Within DFT-PBEsol, orthorhombic nickel zinc germanide (NiZnGe) (space group Imma) is found to have an electronic density of states near the Fermi level (within about 0.2 eV) of 0.520 states/eV per atom, an isotropic shear modulus μ (Hill approximation) of 47.28 GPa, a modulus of elasticity (Hill average) of 125.1 GPa, a Poisson's ratio (Voigt–Reuss–Hill average) of 0.323, a polycrystalline longitudinal elastic wave velocity v_l of 4.938 km/s and a transverse sound velocity v_t of the polycrystalline aggregate of 2.523 km/s. Within PBE0-1/3, rhombohedral cadmium tin oxide (CdSnO3) (space group R3c) is found to have a theoretical VBM–CBM gap of 3.98 eV. In the lab, CdSnO3 (perovskite) shows a band gap of 3.0 eV. orthorhombic ordered In0.5Al0.5As0.5Sb0.5 (space group Pmm2) (ε_biax = -3.6% in the (100) plane, all other strains zero) was studied in GLLB-SC, where its theoretical lowest direct bandgap equals 1.188 eV. Within LDA+SOC, cubic lithium scandium rhodium phosphide (LiScRhP) (space group F-43m) is found to have an orientationally averaged effective hole mass (harmonic average) of 0.354 m_0. rhombohedral ordered BeMgSe1.5Te0.5 (space group R3m) was studied in PBEsol+D3(BJ)+U (remark: without LO-TO splitting), where its highest phonon wavenumber at q = 0 (without LO–TO splitting) equals 559 cm-1. Within DFT-r2SCAN, CaB2TiO6 (space group R-3c) (on the lattice of CaB2HfO6) (remark: without LO-TO splitting) is found to have a highest phonon wavenumber at q = 0 (without LO–TO splitting) of 1181 cm-1. Within DFT-r2SCAN, cubic intermetallic MgScAg2 (space group Fm-3m) is found to have an electronic density of states near the Fermi level (within about 0.2 eV) of 0.623 states/eV per atom, an average v_F of 5.622 10⁵ m/s, a direction-averaged ω_p of 5.483 eV and a ρ × λ (directional average) of 10.47 10⁻¹⁶ Ω m². Within SOGGA11, trigonal GaAlBAs3 (space group P3m1) ((0001) plane strained biaxially by +1.5%) is found to have a theoretical VBM–CBM gap of 0.16 eV. Within SCAN+rVV10, tetragonal intermetallic HfZrCuZn (space group P4mm) is found to have an electronic density of states near the Fermi level (within about 0.2 eV) of 0.983 states/eV per atom and an average v_F of 2.316 10⁵ m/s. monoclinic Hf3Zr3As3P2N (space group Cm) was studied in PET-OMAD-S (machine-learned potential), where its formation energy per atom equals -1.31 eV/atom. Within PET-OMat-S (machine-learned potential), tetragonal ordered K2S0.5Se0.5 (space group P4/mmm) (remark: without LO-TO splitting) is found to have a highest phonon wavenumber at q = 0 (without LO–TO splitting) of 159 cm-1. Within DFT-r2SCAN, orthorhombic Zn2CdS2Se (space group Cmc21) is found to have a formation energy per atom of -0.90 eV/atom. Within rVV10, ZrNb2ReS8 (space group P3m1) (-0.8% biaxial strain in the (0001) plane) is found to have a total energy per atom referenced to zero strain of 1.885 meV/atom and a direction-averaged in-plane stress σ_ip (positive for tension) of -1.727 GPa. Within DFT-r2SCAN, hexagonal scandium copper silicide (Sc3Cu4Si2) (space group P-62m) is found to have a theoretical VBM–CBM gap of 0.00 eV. Within PET-OMAD-S (machine-learned potential), monoclinic Ga2AlSbTe3 (space group Cm) is found to have a lowest ω_opt(Γ) (< 0 if imaginary) of 31.17 cm-1. Within DFT-r2SCAN, orthorhombic magnesium tin oxide (MgSn3O4) (space group Cmcm) (using the MgZn3O4 cell parameters) is found to have an electronic density of states near the Fermi level (within about 0.4 eV) of 0.197 states/eV per atom. Within PBE0-1/3+SOC, Ge3Sn2SeTe4 (space group I4mm) (remark: doubtful) is found to have a theoretical VBM–CBM gap of 0.95 eV. Within DFT-r2SCAN, tetragonal ordered Hf1.5Zr0.5Pd (space group P4mm) is found to have an ab-plane electron-phonon resistivity at room temperature of 18.55 μΩ·cm, a phonon-limited resistivity along the c axis at room temperature of 27.97 μΩ·cm, an electron-phonon coupling constant λ of 0.398 and an electronic mean free path at room temperature of 7.446 nm. Within HLE16, KAgAu2Se2 (space group C2/m) is found to have a mean high-frequency relative permittivity of 4.051 and a static refractive index n(0) averaged over directions of 2.013. Be2CuGaS4 (space group I-42m) was studied in PET-MAD-S 1.6 (machine-learned potential), where its elastic constant C44 equals 65.16 GPa, its Poisson's ratio (Voigt–Reuss–Hill average) equals 0.272, its polycrystalline longitudinal elastic wave velocity v_l equals 6.575 km/s, its transverse sound velocity v_t of the polycrystalline aggregate equals 3.682 km/s and its Debye temperature (elastic) equals 479.8 K. tetragonal BePbGe2P4 (space group I-4) (using the BeCdGe2P4 cell parameters) was studied in HISS, where its electronic density of states near the Fermi level (within about 0.2 eV) equals 0.354 states/eV per atom. Within PET-OMAD-S (machine-learned potential), rhombohedral indium aluminum oxide (InAlO3) (space group R3m) is found to have an isotropic shear modulus μ (Hill approximation) of 86.95 GPa, a modulus of elasticity (Hill average) of 226.6 GPa, an elastic constant C11 of 296.4 GPa, an elastic constant C12 of 154.8 GPa, an elastic constant C13 of 127.1 GPa and an elastic constant C33 of 313.1 GPa. monoclinic tungsten aluminum oxide (WAlO4) (space group C2/m) ((010) plane strained biaxially by +1%) was studied in DFT-PBEsol, where its lowest ω_opt(Γ) (< 0 if imaginary) equals 154.2 cm-1. Within PET-OMat-S (machine-learned potential), orthorhombic intermetallic Mo2Ru3Cu2Rh (space group Amm2) is found to have a formation energy per atom of 0.06 eV/atom.